compound  symmetry  system  method  remark  result
(101) surface of α-cristobalite SiO2 with a single-silanol density of 4.9 nm⁻²  -  intact adsorbed SiMe3(OEt), θ = 0.61 nm⁻²  r2SCAN on r2SCAN+rVV10 geometries  -  shift of the vacuum level by the adsorbate (relative to the adsorbate-free surface) -0.41 eV
TiSi2(001) (Strukturbericht C54, clean surface)  -  N atom (bonded to 2 C and Si, and to Ti of the surface; one of 2 alike) of intact adsorbed SiH2(NEt2)2, θ = 0.64 nm⁻²  r2SCAN ΔSCF on r2SCAN+rVV10 geometries  not checked against measurements; the thin slab distorts; the surface is metastable, as it has a lower form; partly dissociated, with a bond stretched by over 18%  core-level N 1s binding-energy shift (relative to N bonded to 2 C and Si in gaseous SiH2(NEt2)2, after adding the adsorbate-free surface's work function) -1.53 eV; initial-state part of the N 1s shift (relative to N bonded to 2 C and Si in gaseous SiH2(NEt2)2, after adding the adsorbate-free surface's work function) 0.89 eV; final-state (screening) part of the N 1s shift (relative to N bonded to 2 C and Si in gaseous SiH2(NEt2)2, after adding the adsorbate-free surface's work function) -2.42 eV
the gas-phase dissociative ionization e⁻ + TaF4(OSiMe3) → TaF4 + OSiMe3⁺ (rearranged) + 2 e⁻  -  -  ωB97M-V//ωB97X-D3(BJ)  not checked against measurements  thermochemical threshold energy at 0 K 11.39 eV
clean Cu(111) single-crystal surface  -  ordered monolayer of the thiol C11H24OS (R-SH → RS* + ½ H2, R = 11-hydroxyundecyl)  BEEF-vdW on rev-vdW-DF2 geometries  this kind of calculation missed its lab check; without the metal adatoms that real thiolates bind  packing density with the lowest energy per molecule (out of 3.64, 4.55 and 5.21) 4.55 molecules/nm²
the aqueous cleavage of the Ge-Ge bond of GeH(SiH3)2-GeH3 (a cluster model of SiGe) by HF2⁻  -  3 further explicit waters, etchant at 1 mol/L, direct path with no adduct  r2SCAN-D4/SMD//B3LYP-D4  this method missed its lab check; ωB97M-V's barriers for Ge and SiGe are far above those from measured etch rates  Gibbs energy barrier at 25 °C (largest rise from the reactants or any minimum reached first) 169.2 kJ/mol; log10 of the Eyring rate per bond in s⁻¹ (25 °C, 1 mol/L of etchant) -16.8
gas-phase dissociative electron attachment e⁻ + Se(vinyl)Cl → SeCl⁻ + C2H3  -  -  CCSD(T)//ωB97X-D3(BJ)  not checked against measurements  thermochemical threshold energy at 0 K 0.60 eV
HfZrO4  P-1  C on Zr's site, an ordered alloy  r2SCAN with HSE06 band edges  a charge may not be stable; the carriers may be the host's own; the host's gap may be too narrow; the carriers probably lie mostly on the host's atoms  transition level above valence band (+4/+3) 0.11 eV; transition level below conduction band (+4/+3) 5.27 eV
borophosphosilicate glass with three B and two P to 14 Si (modelled as Si28B6P4O75)  -  reaction B-O + NH3 → B-NH2 + H-O of one molecule with one B-O bond, at one 1.37 Å bond picked for a low transition state, with the attacked B bonded to 3 O, and the leaving O to 1 B and 1 Si at an angle of 144° to the bond  transition-state theory on r2SCAN+rVV10  not checked against measurements; the glass is a bond-switching model; other bonds change too; the highest of 3 saddles; rough, as the saddle's unstable mode wasn't resolved; no tunnelling or back reaction  log10 of the prefactor in s⁻¹ (including the zero-point term, 25 °C) 12.8; log10 of the rate constant in s⁻¹ (once the molecule is beside the bond, 400 °C) 6.4; log10 of the rate per bond in s⁻¹ (in equilibrium with the gas at 1 bar, 400 °C) 0.7; log10 of the prefactor in s⁻¹ (including the zero-point term, 400 °C) 12.8; log10 of the rate constant in s⁻¹ (once the molecule is beside the bond, 900 °C) 9.1; log10 of the rate per bond in s⁻¹ (in equilibrium with the gas at 1 bar, 900 °C) 2.3
Al- and F-doped o-ZrO2 (Pca2₁), Al on 6.25% of cation sites and F on 3.12% of anion sites  -  mechanically free, single Zr30Al2O62F2 SQS, monodomain, long axis as 1, polarization as 3, sign of P taken from the fluorite reference  HSE06  not checked against measurements  piezoelectric constant d33 -1.6 pm/V; piezoelectric constant d31 -7.2 pm/V; piezoelectric constant d32 -2.0 pm/V; piezoelectric constant d15 -9.4 pm/V; piezoelectric constant d24 8.6 pm/V; piezoelectric constant d33,f of a clamped film (along c) -3.80 pm/V
Pca2₁ Hf0.5Zr0.5O2 with 3.12% Mg on cation sites, compensated by vacancies on 1.56% of O sites  -  (111)-oriented film, ε = +3% (biaxial), one Zr16Hf15MgO63 special quasirandom structure, monodomain, x1 along the long cell axis, x3 along P referenced to fluorite  r2SCAN  not checked against measurements  piezoelectric constant d33,f of a clamped film (along its normal) 2.18 pm/V
the first intermediate in the aqueous cleavage of the Si-N bond of Si(NH2)2F-NHSiH3 (a cluster model of silicon nitride) by water (helped by H2SO4)  -  3 further explicit waters, etchant at 1 mol/L, its parts already together, associative path; at this point: adduct  B3LYP-D4/C-PCM  -  Si-N distance (bond to the leaving group) 1.714 Å; Si-O distance (new bond) 1.708 Å; angle between the new bond and the bond to the leaving group 121 degrees
vacuum-separated ZrO2 (111) slab containing 5 cation planes and constructed from the nonpolar orthorhombic structure (space group Pbcn)  -  H2O adsorbed on both surfaces at 2 per 48 Å² each, indexed to lattice parameters 5.0, 5.6 and 5.2 Å  one-shot HSE06 on r2SCAN+rVV10 orbitals and geometries  the same calculation in r2SCAN+rVV10 missed its lab check; the Pbcn crystal isn't quite a minimum; it may have no barrier to the lower form; only metastable  surface energy (mean of both faces, relative to the crystal and free H2O at 0 K) 0.2 J/m2; energy change from the bare film (per H2O taken up, negative if favorable) -1.504 eV
2-atom ruthenium nucleus on the clean GaAs(110) surface  -  lowest-energy structure found, surface reactions included  r2SCAN+rVV10  this method missed its lab check; an atom lies within the surface; it reacts with the surface, and a lower structure may well be missing  binding energy per atom against isolated adatoms (positive if bound) 0.55 eV; energy per atom relative to the bulk metal 1.93 eV; binding energy per atom against free atoms (positive if bound) 4.74 eV
hexagonal wurtzite Al0.67Sc0.33N(0001) slab between the Ti-terminated (111) surfaces of two TiN electrodes shorted together  -  8 cation planes thick, ordered alloy with zigzag chains of the rarer cation, rock-salt TiN strained to fit the film, abrupt single-domain model, with 1 N added for each outermost cation at its top interface, polarized toward the top interface  r2SCAN+rVV10  not checked against measurements  mean out-of-plane polar cation-anion offset in the bulk 0.50 Å
5-atom copper nucleus on the clean ZrN(100) surface  -  adsorbed without reacting with the surface  PBEsol  the same calculation in r2SCAN+rVV10 missed its lab check; the flat form isn't level  energy of the heaped or upright form less the flat-lying form -0.25 eV
CCHCHCC* dissociation to CHCHCC* + C* on β-Mo2N(001) (Mo/N termination)  -  -  rev-vdW-DF2  -  C-C distance in the transition state (breaking bond) 1.87 Å; magnitude of the transition state's imaginary frequency (rigid slab) 253 cm-1; net Bader charge on the adsorbate in the transition state -2.61 e; zero-point correction to the forward barrier -0.05 eV
aqueous conversion of [VOF2(H2O)3] (distorted octahedral, doublet) to [VOF2(H2O)2] (trigonal bipyramidal, doublet)  -  balancing H2O in the liquid state  LC-ωPBE-D3(BJ)/SMD//B3LYP-D4 with no outer waters  not checked against measurements  standard Gibbs energy change at 25 °C -12.7 kJ/mol
amorphous InGaZnO_x (In/Ga/Zn molar ratio 1/3/2)  -  Ga atom (bonded to 4 O; 3.85 Å from the defect) at an O vacancy holding two H (charge +2; as one H on metal and a hydroxyl; the missing O was bonded to 1 Ga and 3 Zn; nearest metals Ga at 1.7 Å, Zn at 2.1 Å, Zn at 2.2 Å, Zn at 2.7 Å and Ga at 3.0 Å)  r2SCAN  such values missed their lab check; a learned potential made the glass; includes a lasting rearrangement of the glass  quadrupole coupling C_Q of ⁷¹Ga -15.3 MHz; field-gradient asymmetry η 0.83
PF3 adsorbed on Si-terminated hexagonal MoSi2(10-11)  -  -  rev-vdW-DF2  this method missed its lab check on binding energies  harmonic free energy of adsorption at 10 Pa (200 °C) 0.23 eV; harmonic free energy of adsorption at 10 Pa (300 °C) 0.49 eV; harmonic free energy of adsorption at 10 Pa (400 °C) 0.74 eV
amorphous Al2O3 film on amorphous SiO2  -  O atom (bonded to 2 Al at 1.69 to 1.70 Å with an angle of 129°; 1.2 Å into the amorphous Al2O3 from the interface) in a stack  r2SCAN ΔSCF on HSE06 geometries  atoms' shifts narrowly missed their lab check; one small model of the interface  core-level O 1s binding-energy shift (relative to the mean line inside the amorphous Al2O3) -1.09 eV
(2×1)-reconstructed Si(100) surface with each dimer atom capped by one H  -  O atom (in C11H21O2; bonded to H and C; donating an H bond to O) of reacted 2,2,6,6-tetramethyl-3,5-heptanedione (enol) (turned into C11H21O2 (with H from the slab, on Si)), θ = 0.42 nm⁻²  r2SCAN+rVV10  other products may be lower  bond length O-H 0.97 Å; bond length O-C 1.36 Å; hydrogen-bond length from H to its acceptor (donated to O) 1.82 Å; height above the adsorbate-free surface's top heavy atom 3.1 Å
Pca2₁ ZrO2 with 3.12% Ca on cation sites, compensated by vacancies on 1.56% of O sites  -  epitaxially strained to the (001) plane of the polar phase at -3% biaxial strain, in its own lowest-energy orientation, single Zr31CaO63 SQS  PBEsol  not checked against measurements  energy relative to the polar Pca21 film -58.2 meV per formula unit
pair of neutral Ne and Nb atoms in vacuum  -  lowest potential curve found, separated-atom asymptote set to zero  scalar-relativistic Hartree-Fock  not checked against measurements  interaction energy (0.5 Å apart) 847.7 eV; interaction energy (0.6 Å apart) 474.9 eV; interaction energy (0.7 Å apart) 270.7 eV; interaction energy (0.8 Å apart) 162.8 eV; interaction energy (0.9 Å apart) 103.6 eV; interaction energy (1 Å apart) 68.87 eV
rutile germanium(IV) oxide  P4_2/mnm  Al(Ge), most stable geometry for each charge state  DD-r2SCAN  the supercell may bias an open shell's anisotropy; not checked against measurements  lowest principal value of the elastic dipole (positive if it expands the crystal) (charge 0) -1.2 eV; middle principal value of the elastic dipole (positive if it expands the crystal) (charge 0) 1.0 eV; highest principal value of the elastic dipole (positive if it expands the crystal) (charge 0) 5.1 eV